According to DFT (r2SCAN), Ba3Ir2Ga3 in Cmcm has a calculated band-gap energy of 0.0 eV.
At the DFT (r2SCAN) level, NbNi$_2$Ir in Pmmn, orthorhombic shows a lightness (L*) of 82, a CIE a* of 1, a color parameter b* of -3 and a chroma C* of 3.
At the r2SCAN+rVV10 level, Cs$_8$Au$_3$I$_4$ in C2/m, monoclinic shows a number of interstitial electrons per formula unit of 0.35.
At the DFT (r2SCAN) level, C$_{16}$H$_{12}$N$_2$O$_5$Pb in C2/c, monoclinic shows a r2SCAN E$_g$ w/o SOC of 2.20 eV.
According to DFT (r2SCAN), Pd2HfGa in P63/mmc has a shear modulus μ of 57.0 GPa, a Young's modulus of elasticity of 154 GPa, a Poisson's ratio ν of 0.35, a ρ of 11.4 g/cm3, a bulk modulus of 168 GPa and an elastic anisotropy index Aᵁ of 0.29.
According to r2SCAN+U, ZnNpF$_6$·3H$_2$O in C2/c, monoclinic has a formation enthalpy of -2.2 eV atom⁻¹.
According to r2SCAN+rVV10, NaPbCl$_3$ in Cmcm, orthorhombic has an effective mass of electrons of 0.58 m_e.
According to r2SCAN+rVV10 shifted to the HSE06 gap, LiTlAgBr$_3$ in P2$_1$/m, monoclinic has a refractive index extrapolated to infinite wavelength of 2.06, an ε$_{inf}$ of 4.26, an optical constant n at 589 nm of 2.14, a long-wavelength birefringence of 0.046, a birefringence at 589 nm of 0.053 and a V$_d$ of 18.
According to DFT (r2SCAN), Sr2Mg17 in R-3m has an interband contribution to ε$_2$ at 0.5 eV of 112, an interband contribution to ε$_2$ at 0.75 eV of 58, an interband contribution to ε$_2$ at 1 eV of 52, an interband contribution to ε$_2$ at 1.25 eV of 45, an interband contribution to ε$_2$ at 1.5 eV of 33 and an interband contribution to ε$_2$ at 2 eV of 15.
According to hybrid DFT (HSE06), Nb$_4$CTe$_5$ in C2/m, monoclinic has a calculated band gap in the presence of spin-orbit coupling of 0.00 eV.
At the DFT (r2SCAN) level, ThSr2F8 in I4/mmm, #139 shows an in-plane (ab) electron effective mass of 12 m_e and an electron effective mass along the c axis of 25 m_e.
According to r2SCAN+U, Li$_2$Co(SO$_4$)$_2$ in P2$_1$/c, monoclinic has a splitting between the top valence band and the next same-spin band of 0.04 eV.
According to r2SCAN+U, Ba2Co(SeO3)2Cl2 in Pnnm has a splitting between the top valence band and the next same-spin band of 0.00 eV.
According to DFT (r2SCAN), La$_2$Pd$_5$Zn in I4mm, tetragonal has an average imaginary part of the interband relative permittivity (800–2500 nm) of 33.
According to DFT (r2SCAN), LaCuMgSe3 in P21/m has an energy above the hull (EAH) of 12 meV per atom, an atomization energy per atom of 4.36 eV atom⁻¹ and a ρ of 5.58 g/cm3.
At the DFT (r2SCAN) level, PdAu$_2$Ga$_3$ in Pmc2$_1$, orthorhombic shows a V/N of 17 Å³/atom.